{"formula": "α-cristobalite SiO₂(101) with single silanols (one OH per surface Si) at 4.9 per nm²", "case": "reaction O-GaEt2* + H2O → O-GaEt(OH)* + C2H6 (co-reactant's ligand exchange; following O-H* + GaEt3 → O-GaEt2* + C2H6; the grafted Ga is bonded to one O and one OH of the surface), lateral cell area of 1.63 nm²", "xc": "transition-state theory on RPBE//r2SCAN+rVV10", "remark": "r2SCAN+rVV10 missed its lab check on barriers", "log₁₀ of the rate of crossing the barrier from the gas, per free site, in s⁻¹, at p = 1 Torr and T = 100 °C": -6.3, "log₁₀ of the rate of crossing the barrier from the gas, per free site, in s⁻¹, at p = 1 Torr and T = 200 °C": -4.7, "log₁₀ of the rate of crossing the barrier from the gas, per free site, in s⁻¹, at p = 1 Torr and T = 300 °C": -3.7, "log₁₀ of the rate of crossing the barrier from the gas, per free site, in s⁻¹, at p = 1 Torr and T = 400 °C": -2.9, "log10(k/s⁻¹) from the adsorbed state at 100 °C": -2.7, "log10(k/s⁻¹) from the adsorbed state at 200 °C": 0.4}
{"formula": "beta-Ga2O3", "sg": "C2/m", "case": "interstitial Pd, in the lowest form on its migration path", "xc": "HSE06", "remark": "a rival form or path lies close; not checked against measurements", "relaxation volume of the defect with charge +2, electron chemical potential at the VBM [Å^3]": 16.6, "defect relaxation volume in charge state +2 at EF = E_CBM [Å^3]": 31.5}
{"formula": "asymmetric 22.6° grain boundary (13 -11 3)/(7 13 -9) (Σ13) in fcc Ir", "xc": "PBEsol", "remark": "not checked against measurements", "specific grain boundary energy [J m-2]": 1.76}
{"formula": "arsenic triselenide", "sg": "C2/m", "case": "Bᵢ center", "xc": "r2SCAN+rVV10 with HSE06 band edges", "remark": "a lower state may be missing; this method missed its lab check on levels", "no-phonon line energy for hole trapping by the defect in charge state +2 [eV]": 0.57, "lattice relaxation energy for hole capture by the +2 charge state [eV]": 0.45, "mean energy of the phonons coupled to hole capture by a centre of charge +2 [meV]": 11, "lower-bound estimate of the Huang–Rhys parameter S for hole trapping in charge state +2": 40.7, "classical NMP hole-capture barrier (initial charge state +2) [eV]": 0.01}
{"formula": "(111)Si/SiO₂ structure", "case": "O atom (bonded to 2 Si at 1.62 to 1.63 Å with an angle of 120°; 2.7 Å from the defect's centre; 5.8 Å into the amorphous SiO2 from the interface) at an O vacancy (charge 0; 5.1 Å into the amorphous SiO2 from the interface) in a stack", "xc": "r2SCAN ΔSCF on HSE06 geometries", "remark": "atoms' shifts narrowly missed their lab check; one small model of the interface", "O 1s CLS vs. the same atom with the defect absent [eV]": 0.15}
{"formula": "the gas-phase dissociative electron attachment e⁻ + HfCp2Cl2 → HfCpCl2 + Cp⁻", "xc": "B2GP-PLYP-D3(BJ)//ωB97X-D3(BJ)", "remark": "not checked against measurements", "thermodynamic energy threshold E_thr at 0 K [eV]": 2.34}
{"formula": "anation of aqueous [Zn(H₂O)₆]²⁺ by Br⁻ yielding [ZnBr(H₂O)₅]⁺ + H₂O", "xc": "PBE0-D3(BJ)/SMD//B3LYP-D4 with no outer waters", "remark": "the same calculation in ωB97M-V/SMD missed its lab check; the method's mean absolute error on like measurements is 8.8 log units", "log K for binding at 25 °C": 6.5}
{"formula": "one Au atom on suspended graphene with a H-saturated double vacancy, each of its 4 edge atoms bearing one H", "xc": "RPBE on r2SCAN+rVV10 geometries", "remark": "not checked against measurements", "penetration barrier through the sheet from the landing site [eV]": 2.38}
{"formula": "InGaZnO4", "sg": "P2/m", "case": "vacancy of O next to a vacancy of O, with its cations ordered, on the O site with 1 Ga + 3 In neighbours at a mean 2.15 Å and the O site with 1 Ga + 3 In neighbours at a mean 2.15 Å, net spin 1 μB at charge +3 and 0 μB at charge +2", "xc": "DD-r2SCAN", "remark": "one charge is never the lowest (negative U)", "configuration-coordinate difference ΔQ between the q = +3 and q = +2 equilibrium geometries [amu^½ Å]": 5.47, "largest atom displacement on changing charge state, +3/+2 [Å]": 0.21}
{"formula": "an isolated pair of neutral Si and Tc atoms", "case": "lowest electronic state found, spin-unrestricted", "xc": "scalar-relativistic r2SCAN", "difference between the numbers of majority- and minority-spin electrons at 0.2 Å": 3, "difference between the numbers of majority- and minority-spin electrons at 0.25 Å": 3, "difference between the numbers of majority- and minority-spin electrons at 0.3 Å": 3, "difference between the numbers of majority- and minority-spin electrons at 0.35 Å": 3, "difference between the numbers of majority- and minority-spin electrons at 0.4 Å": 1, "difference between the numbers of majority- and minority-spin electrons at 0.45 Å": 1}
{"formula": "a free-standing (001) film of 2 cation layers cut from monoclinic (P21/c) ZrO2", "case": "with 2 H2O taken up on each face per 27 Å² cell", "xc": "r2SCAN+rVV10", "remark": "the same calculation in HSE06 missed its lab check; sensitive to the arrangement of H; the k-mesh can miss a band edge", "bulk-referenced ionization potential (average of the two surfaces) [eV]": 6.38}
{"formula": "B32 LiZn", "xc": "LAK", "remark": "not checked against measurements", "G/A (ballistic) across (001) [×10¹⁵ S/m²]": 0.899, "G/A (ballistic) across (110) [×10¹⁵ S/m²]": 0.874, "G/A (ballistic) across (111) [×10¹⁵ S/m²]": 0.903, "direction-averaged specific Sharvin conductance [×10¹⁵ S/m²]": 0.891}
{"formula": "gas-phase reaction Sn(vinyl)4 → SnH(vinyl)3 + C2H2", "xc": "r2SCAN-D4//PBE0-D3(BJ)", "remark": "not checked against measurements", "ΔH‡_298K for a single step [kJ/mol]": 304.3}
{"formula": "Sr-doped m-ZrO₂ (P21/c), 3.12 cat% Sr, with 1.56% compensating O vacancies", "case": "epitaxial constraint: polar phase (001), biaxial strain +1%, orientation of lowest energy for this phase, 1 SQS, Zr₃₁SrO₆₃", "xc": "PBEsol", "remark": "not checked against measurements", "short lattice constant of the pseudocubic cell [Å]": 5.106, "middle pseudocubic lattice parameter [Å]": 5.261, "longest pseudocubic lattice constant [Å]": 5.319}
{"formula": "substitutional Hf at the Co site 3.0 Å below the Co/Si-terminated CoSi(100) surface", "xc": "RPBE on rescaled rev-vdW-DF2 geometries", "remark": "the same calculation in rev-vdW-DF2 missed its lab check on pure metals", "impurity segregation energy, E(this site) − E(same site type 4.3 Å deep) [eV]": -0.92}
{"formula": "gaseous Bi(vinyl)", "case": "name: vinylbismuth", "xc": "ωB97M-V//ωB97X-D3(BJ)", "remark": "the singlet is spin-contaminated, so the true gap is probably about twice this", "ΔE(triplet → singlet) excluding zero-point energy [eV]": 0.24}
{"formula": "180° domain wall on the (11-20) plane in wurtzite AlN", "case": "a-plane (armchair) inversion domain boundary, +3% basal-plane biaxial strain", "xc": "r2SCAN+rVV10", "remark": "not checked against measurements; small changes of the gap are unreliable", "theoretical bandgap (of a single domain, on the supercell's k-mesh) [eV]": 4.26, "theoretical bandgap (with the walls, on the supercell's k-mesh) [eV]": 4.15, "upward shift of the valence band top from its single-domain position [eV]": 0.08, "conduction band minimum relative to that of a single domain [eV]": -0.03}
{"formula": "tetragonal P42/nmc HfO₂ with Sc substituting 18.8% of the cation sites and charge-compensating vacancies on 4.69% of the O sites", "case": "cell and ions relaxed to zero stress, single Hf₂₆Sc₆O₆₁ SQS cell", "xc": "PBEsol", "remark": "the same calculation in r2SCAN+rVV10 missed its lab check; the tetragonal cell is distorted, and is tetragonal only on average; nearer to cubic than to tetragonal", "mean static relative permittivity at constant strain": 25.2, "lowest principal static dielectric constant at constant strain": 23.4, "ε2^S (static, ε1^S ≤ ε2^S ≤ ε3^S, principal values)": 24.9, "maximum principal static dielectric constant, strain-clamped": 27.3}
{"formula": "vacancy of Se beside a vacancy of Se across the layer in free-standing monolayer SnSe (puckered)", "xc": "HSE06", "remark": "depends on the cell's size; not checked against measurements", "E^f[X^0] with μ_Se fixed at bulk elemental Se [eV]": 3.81, "formation energy of the neutral defect under Sn-rich conditions [eV]": 2.23, "formation energy of the neutral defect under Se-rich conditions [eV]": 3.81}
{"formula": "V_Ge near the interface of Si₀.₇₅Ge₀.₂₅ grown pseudomorphically on Si(001)", "case": "3.4 Å deep in Si₀.₇₅Ge₀.₂₅ from interface 1, site coordinated by 2 Ge and 2 Si", "xc": "HSE06", "remark": "one site in one model; includes a wider rearrangement of the stack; this method missed its lab check", "0/-1 trap level above the Si₀.₇₅Ge₀.₂₅ valence band edge [eV]": 0.50, "trap depth below the Si₀.₇₅Ge₀.₂₅ conduction band edge, 0/-1 transition [eV]": 0.41, "defect level (0/-1) above EV of silicon [eV]": 0.76, "E_CBM(Si) − ε(0/-1) [eV]": 0.36, "-1/-2 trap level above the Si₀.₇₅Ge₀.₂₅ valence band edge [eV]": 0.66, "trap depth below the Si₀.₇₅Ge₀.₂₅ conduction band edge, -1/-2 transition [eV]": 0.25}
{"formula": "a-HfO₂ slab with 6.7 surface OH per nm²", "case": "reaction [C4H9S]* + HfI4 → I* + [C4H9S]HfI3 at a full inhibitor layer of butanethiol (bound by BuSH + OH* → C4H9S* + H2O; 3.3 per nm²), less one molecule per cell,, 1.19 nm² surface unit cell, gas-phase pressure of 10 Pa", "xc": "transition-state theory on rev-vdW-DF2//r2SCAN+rVV10", "remark": "not checked against measurements; from a constrained structure, not a true saddle; one patch of a glass that a learned potential made; with estimated vibrations", "log10 of the rate constant from the adsorbed state in s⁻¹ at 250 °C": 11.3}
{"formula": "gas-phase reaction Fe(C6H6)(dmbd) → Fe(dmbd) + C6H6", "case": "dmbd: 2,3-dimethylbutadiene", "xc": "a collision-limit estimate on ωB97M(2)//PBE0-D3(BJ)", "remark": "not checked against measurements; far from the other functionals", "log10 of an upper bound on the high-pressure rate constant in s⁻¹ at 200 °C": -32.1, "log10 of an upper bound on the high-pressure rate constant in s⁻¹ at 300 °C": -22.9, "log10 of an upper bound on the high-pressure rate constant in s⁻¹ at 400 °C": -16.5}
{"formula": "β-molybdenum disilicide", "case": "Cl_{Si} center", "xc": "r2SCAN with HSE06 band edges", "remark": "a further charge may be stable; this method missed its lab check", "most positive thermodynamically stable charge state [e]": 0.00}
{"formula": "Zr(NMe2)4 adsorbed on hydroxylated anatase TiO2(001), with 4.7 terminal OH per nm²", "case": "coverage 0.78 per nm², reacted: ZrC8H26N4 (with H2 from the surface, on O)", "xc": "rev-vdW-DF2//r2SCAN+rVV10", "remark": "not checked against measurements; the real surface's reconstruction is left out; other products may be lower", "reactive adsorption energy from the gas (negative if exothermic) [eV]": -3.33}
{"formula": "gallium zinc oxide (amorphous, 1 Ga per 5 Zn)", "case": "O atom (bonded to 1 Ga and 3 Zn; to 1 Ga and 2 Zn without the defect; 3.06 Å from the defect) at interstitial H (charge -1; as a hydroxyl; nearest metals Zn at 2.5 Å, Zn at 2.6 Å, Zn at 2.7 Å, Zn at 3.0 Å and Zn at 3.0 Å)", "xc": "LAK on r2SCAN geometries", "remark": "such values missed their lab check; a learned potential made the glass; it may ionize in a larger cell; metals trap two of the electrons, and in HSE06 such forms are almost never as stable as charge +1", "NQCC C_Q for ¹⁷O [MHz]": -2.51}
{"formula": "defect of charge +2 consisting of holes self-trapped as a peroxide in an amorphous oxide of indium, gallium and zinc in the atomic ratio 1:1:2", "case": "in a few-Å radius around a VBM O site, initial first shell: 4 Zn at 1.93, 1.97, 1.98, 2.04 Å", "xc": "HISS", "remark": "a learned potential made the glass; not checked against measurements, and a related check on crystals missed; a single hole may be bound too weakly; one site in one model", "effective two-electron correlation energy (U_eff) [eV]": -1.18}
{"formula": "wurtzite gallium nitride", "case": "(Al_{Ga}–Vac_{Ga}) defect complex, charge 0, spin 3/2, about Cs symmetry, nucleus: Ga with 4 N at 1.92 to 1.96 Å, 1.92 Å from the atom with the most spin, mean of 2 alike, the higher in isotropic coupling's size of 2 such", "xc": "r2SCAN on HSE06 geometries", "remark": "the isotropic part lacks core polarization; in a test radical the isotropic part was over 25% off the all-electron value", "⁶⁹Ga isotropic hyperfine coupling [MHz]": -32.8, "Ga-69 dipolar hyperfine constant A_dip (A∥ = A_iso + 2A_dip) [MHz]": -0.38}
{"formula": "the gas-phase dissociative electron attachment e⁻ + WO2F → WO2⁻ + F", "xc": "ωB97M-V//ωB97X-D3(BJ)", "remark": "not checked against measurements", "thermodynamic energy threshold E_thr at 0 K [eV]": 4.07}
{"formula": "dissociation step *H₂ → 2 *H on the (110) facet of RhAl terminated by both Al and Rh", "xc": "optB88-vdW//rev-vdW-DF2", "remark": "the same calculation in rev-vdW-DF2 missed its lab check; it probably has a faster way to split", "forward barrier Ea,fwd, referenced to the adsorbed reactant [eV]": 0.03, "saddle-point energy with respect to the gaseous reactant [eV]": -0.38}
{"formula": "molybdenum", "sg": "Im-3m", "case": "substitutional Fe on the Mo site at the 1/2⟨111⟩ edge dislocation, 1/2⟨111⟩(110) slip system, dislocation line along ⟨112⟩, one defect every 7.7 Å along the dislocation", "xc": "PBEsol", "nearest-neighbor distance of Fe in the bulk [Å]": 2.7, "Löwdin partial charge of Fe in bulk material [e]": 0.49, "m_Hirshfeld(Fe) in the bulk [μ_B]": 2.28}
{"formula": "rutile-structured TiO₂ with Sr-for-Ti and F-for-O substitutions (1 and 2, respectively, per 8-f.u. supercell)", "case": "Imm2 symmetry, lowest in energy of the configurations tested, zero-stress cell, axes as in ideal rutile (a ≤ b), single domain at constant strain and 0 K", "xc": "r2SCAN+rVV10 with PBEsol's Born charges and ε∞", "remark": "this method missed its lab check; undoped rutile TiO2 comes out much too soft", "lowest principal static k-value": 13.1, "intermediate principal static relative permittivity": 30.6, "maximum principal static relative permittivity": 57.7}
{"formula": "amorphous Si2N2O", "case": "reaction Si-N + HBr → Si-Br + H-N of one molecule with one Si-N bond, at one 1.73 Å bond picked for a low transition state, with the attacked Si bonded to 1 O and 3 N, and the leaving N to 3 Si at angles of 93° and 156° to the bond", "xc": "PBE0-D3(BJ) on r2SCAN+rVV10 geometries", "remark": "the same calculation in r2SCAN+rVV10 missed its lab check on reaction energies; a learned potential made the glass; the attacked bond doesn't fully break", "net reaction energy E_rxn (reference: molecule in vacuum and empty glass matrix, negative values favorable) [eV]": 0.01}